{"formula": "LaY", "sg": "R3m", "case": "(11-20) surface, 7.4 Å film", "xc": "DFT-PBE", "surface energy σ [J/m2]": 0.90}
{"formula": "NbSi2C3", "sg": "I-4m2", "case": "neutral C vacancy (next to 2 Nb and 2 Si), 30-atom cell", "xc": "DFT-PBEsol", "remark": "doubtful", "electronic DOS in a window of about ±0.4 eV centered on the Fermi energy [states/eV per atom]": 0.302}
{"formula": "Al4B4N4AsP3", "sg": "P-6m2, #187", "xc": "r2SCAN+rVV10", "remark": "doubtful: it includes the strain energy of another functional's geometry", "heat of formation [eV per atom]": -0.54}
{"formula": "NaNCO(11-20) surface", "sg": "R3m, #160", "case": "thickness t = 6.9 Å", "xc": "DFT-PBE", "remark": "doubtful: it includes the strain energy of another functional's geometry", "surface energy σ [J/m2]": 0.19}
{"formula": "Ga2AlAs3", "sg": "Cc, #9", "xc": "GFN1-xTB (tight binding)", "isotropic shear modulus μ (Hill approximation) [GPa]": 29.69, "Hill-averaged Young's modulus [GPa]": 76.22, "maximum phonon frequency at Γ (simulation cell) [cm-1]": 323.6, "Poisson's ratio (Voigt–Reuss–Hill average)": 0.284, "Vickers hardness (empirical model) [GPa]": 4.482, "longitudinal sound velocity vl (polycrystalline) [km/s]": 4.589}
{"formula": "BiSbSeTe2", "sg": "Cm, #8", "xc": "r2SCAN+D3(BJ)", "a [Å]": 7.362, "lattice parameter b [Å]": 4.250, "c [Å]": 20.46}
{"formula": "TiNbO4", "sg": "P-421m", "case": "neutral O vacancy (next to 1 Nb and 2 Ti), 24-atom cell", "xc": "DFT-PBE", "electronic DOS in a window of about ±0.4 eV centered on the Fermi energy [states/eV per atom]": 0.580}
{"formula": "silica (SiO2)", "sg": "I41/amd, #141", "case": "(100)-oriented surface, thickness t = 3.5 Å", "xc": "DFT-PBEsol", "ionization potential (IP) [eV]": 8.10, "experiment": "SiO2 (amorphous): ionisation energy = 9.4 eV"}